Simulation summary

first activated complex formed when an aqueous OH⁻ ion breaks the indium–arsenic bond of the InAs model compound In(OH)2(H2O)-AsH2, 4 further explicit waters, etchant at 1 mol/L, hydrolysis; at this point: In-As breaks; B3LYP-D4/C-PCM; In-As distance (bond to the leaving group): 3.785 Å; magnitude of the imaginary frequency: 33 cm-1